crystal & symmetry & system & method & ionization energy [eV] & expt. \\
\hline
ordered Ge$_{0.8}$Si$_{0.2}$(001) surface & C2/m, #12 & d$_{slab}$ = 11.0 Å, hydrogen termination & DFT-LDA & 4.81 & - \\
zinc-blende ZnSe & F-43m & (110) surface, 10.0 Å film & GGA-PBEsol & 5.66 & ionisation energy = 6.82 eV ((110) face, photothreshold) \\